DFT results

[SG4] CaCoGa4 [Pmma, No. 51]: theoretical band-gap energy = 0.00 eV
[MACE-MPA-0 (machine-learned potential)] ordered Sr0.75Ca0.25PdP [Pmm2, No. 25]: K0 = 75 GPa
[PBEsol] CuAlCl4 [I-4, No. 82], substitutional Zn on the Al site (Zn_Al), substituted fraction x = 1/5: lattice parameter a = 5.625 angstrom, unit-cell edge length c = 9.563 angstrom, average of the 4 shortest interatomic distances from the doping site = 2.261 angstrom, relative change in mean atomic volume = 2.312 %
[HSE06] CuC3NH4I, neutral N vacancy in a sheet, 40-atom cell: theoretical HOMO-LUMO energy gap ΔEHL = 0.680 eV, total spin magnetic moment of the cell = 1 Bohr magnetons, max. atomic spin moment ms = 0.093 Bohr magnetons
[r2SCAN+D4] Cd2Zn5S7 [R3m, No. 160], substitutional I on the S site (I_S) (site 5 of 7), substituted fraction x = 1/21: ΔE_sub = 2.65 eV
[r2SCAN] Sr3Pt7Au2 [C2/m, No. 12], substitutional In on the Au site (In_Au), substituted fraction x = 1/6: mean density of states in a window of roughly ±0.4 eV centred on EF = 0.488 states/eV per atom
[HSE06] In6P2As3Sb [P2/m], neutral P vacancy, 24-atom cell, from the pure elements (remark: doubtful: it includes the strain energy of another functional's geometry): E_form = -0.32 eV
[rMS-RPBEl] ScHfTe4 [P2/m, No. 10] (remark: doubtful: it includes the strain energy of another functional's geometry): ΔEf = -0.89 eV/atom